Simulation summary

Au/BP (001) contact
functional: r2SCAN with HSE06 band edges
remark: this method failed a lab check: a barrier's change between two contacts on one III–V crystal; this method failed a lab check: a barrier's change between two nitrides or other such compounds on Si or Ge
n-type Schottky barrier height: 1.03 eV
p-type Schottky barrier height: 0.92 eV
experiment: Au on BP: Schottky barrier for holes 0.87 eV (300 K, p-type)